Simulation summary

CoNiAs2 (Pnnm); DFT (r2SCAN); largest atomic moment: 0.55 μB; magnetisation: 0.11 T; size of the spin polarisation at Fermi level: 12 %; lead of parallel spins over the best other order: 11 meV per magnetic atom
BaNiRuP2 (I-4m2); DFT (r2SCAN) (remark: the magnetic order is undecided); largest atomic moment: 0.27 μB; magnetisation: 0.07 T; size of the spin polarisation at Fermi level: 25 %; lead of parallel spins over the best other order: 1 meV per magnetic atom
LaNi2Pt3 (P6/mmm); DFT (r2SCAN) (remark: the magnetic order is undecided); largest atomic moment: 0.39 μB; magnetisation: 0.00 T; size of the spin polarisation at Fermi level: 0.0 %; lead of parallel spins over the best other order: -2 meV per magnetic atom
TiFeP (Pnma); DFT (r2SCAN); largest atomic moment: 2.05 μB; magnetisation: 0.00 T; size of the spin polarisation at Fermi level: 0.0 %; lead of parallel spins over the best other order: -52 meV per magnetic atom